{"formula": "HfSi4C5", "sg": "I-4", "xc": "GFN1-xTB (tight binding)", "K0 [GPa]": 178}
{"formula": "Pb2RuTaO6", "sg": "P4/mmm", "xc": "GGA-PBEsol", "electronic density of states near the Fermi level (within about 0.2 eV) [states/eV per atom]": 0.312, "degree of spin polarisation around EF [%]": -37.40, "maximum spin magnetic moment on a single atom [μB]": 0.702}